{"compound": "cubic NaSrTiNbO6", "space_group": "F-43m, No. 216", "method": "BEEF-vdW", "remark": "without LO-TO splitting", "highest optical phonon frequency at Γ [cm^-1]": 848}
{"compound": "tetragonal TiW2Al2", "space_group": "P4/mbm, No. 127", "method": "HSE12", "remark": "without LO-TO splitting", "highest optical phonon frequency at Γ [cm^-1]": 546}
{"compound": "tetragonal Ir2GeB2", "space_group": "I4/mmm, No. 139", "method": "PET-OMAD-S (machine-learned potential)", "remark": "without LO-TO splitting", "highest optical phonon frequency at Γ [cm^-1]": 630}
{"compound": "tetragonal RbMnS2", "space_group": "I-4m2, No. 119", "method": "DFT (PBEsol)", "remark": "not the ground state; without LO-TO splitting", "highest optical phonon frequency at Γ [cm^-1]": 318}
{"compound": "orthorhombic AgGaSnSe4", "space_group": "Imma, No. 74", "method": "DFT (PBEsol)", "remark": "without LO-TO splitting", "highest optical phonon frequency at Γ [cm^-1]": 230}
{"compound": "tetragonal Ti2FeIr2PdAl2", "space_group": "P-4m2, No. 115", "method": "HSE06 hybrid DFT", "remark": "without LO-TO splitting", "highest optical phonon frequency at Γ [cm^-1]": 373}
{"compound": "BaBiSbO6", "space_group": "P312", "method": "DFT (PBEsol)", "remark": "without LO-TO splitting", "highest optical phonon frequency at Γ [cm^-1]": 622}
{"compound": "orthorhombic Al2SnO5", "space_group": "Pnnm, No. 58", "method": "SevenNet-0+D3(BJ) (machine-learned potential)", "remark": "without LO-TO splitting", "highest optical phonon frequency at Γ [cm^-1]": 955}
{"compound": "4H-Ge", "space_group": "P63/mmc", "system": "+3% shear strain between [0001] and [11-20]", "lab value": "unstrained Ge (diamond, Fd-3m): highest zone-centre phonon = 300.7 cm⁻¹ (single crystal, 298 K, Raman scattering)", "method": "MACE-MPA-0 (machine-learned potential)", "remark": "without LO-TO splitting", "highest optical phonon frequency at Γ [cm^-1]": 275}
{"compound": "CH4As2Te", "space_group": "P21/c", "method": "HSE06+D3(BJ)", "remark": "without LO-TO splitting", "highest optical phonon frequency at Γ [cm^-1]": 2212}
{"compound": "triclinic C6H16Al2Cl4N2", "space_group": "P-1, No. 2", "system": "under 0.5 GPa", "method": "r2SCAN+D3(BJ)", "remark": "without LO-TO splitting", "highest optical phonon frequency at Γ [cm^-1]": 3143}
{"compound": "monoclinic ordered AlTa0.5Nb0.5O4", "space_group": "Cm, No. 8", "method": "SevenNet-0+D3(BJ) (machine-learned potential)", "remark": "without LO-TO splitting", "highest optical phonon frequency at Γ [cm^-1]": 923}
{"compound": "hexagonal CaPt6B2", "space_group": "P6/mmm, No. 191", "method": "PET-OMAD-S (machine-learned potential)", "remark": "without LO-TO splitting", "highest optical phonon frequency at Γ [cm^-1]": 644}
{"compound": "orthorhombic WCuAl", "space_group": "Imma, No. 74", "method": "MACE-MPA-0 (machine-learned potential)", "remark": "without LO-TO splitting", "highest optical phonon frequency at Γ [cm^-1]": 503}
{"compound": "rhombohedral Nb2Os3Sn2", "space_group": "R3m, No. 160", "method": "PET-OMat-S (machine-learned potential)", "remark": "without LO-TO splitting", "highest optical phonon frequency at Γ [cm^-1]": 219}
{"compound": "rhombohedral In4Al3P4Sb3", "space_group": "R3m, No. 160", "method": "PET-OMAD-S (machine-learned potential)", "remark": "without LO-TO splitting", "highest optical phonon frequency at Γ [cm^-1]": 426}
{"compound": "DyInSe2", "space_group": "R-3m", "method": "MACE-MPA-0 (machine-learned potential)", "remark": "without LO-TO splitting", "highest optical phonon frequency at Γ [cm^-1]": 170}
{"compound": "C2H5N7O4", "space_group": "P21/c", "system": "at 1.5 GPa", "method": "r2SCAN+D3(BJ)", "remark": "without LO-TO splitting", "highest optical phonon frequency at Γ [cm^-1]": 3424}
{"compound": "tetragonal Ca2Ni2O5", "space_group": "P4/mmm, No. 123", "method": "MACE-MPA-0 (machine-learned potential)", "remark": "without LO-TO splitting", "highest optical phonon frequency at Γ [cm^-1]": 533}
{"compound": "orthorhombic ordered Cd0.2Hg0.8S0.6Te0.4", "space_group": "Imm2, No. 44", "method": "PET-OMAD-S (machine-learned potential)", "remark": "without LO-TO splitting", "highest optical phonon frequency at Γ [cm^-1]": 240}
{"compound": "orthorhombic Ca3AlNSb2", "space_group": "Immm, No. 71", "method": "MACE-MPA-0 (machine-learned potential)", "remark": "without LO-TO splitting", "highest optical phonon frequency at Γ [cm^-1]": 515}
{"compound": "trigonal Ge3Si8C", "space_group": "P3m1, No. 156", "method": "MACE-MPA-0 (machine-learned potential)", "remark": "without LO-TO splitting", "highest optical phonon frequency at Γ [cm^-1]": 561}
{"compound": "tetragonal ordered Mg0.5Zn0.5S", "space_group": "P-4m2, No. 115", "system": "under biaxial strain of -0.75% in the (001) plane", "method": "HSE06 hybrid DFT", "remark": "without LO-TO splitting", "highest optical phonon frequency at Γ [cm^-1]": 354}
{"compound": "La3Y2LuO9", "space_group": "P3m1", "method": "MACE-MPA-0+D3(BJ) (machine-learned potential)", "remark": "without LO-TO splitting", "highest optical phonon frequency at Γ [cm^-1]": 528}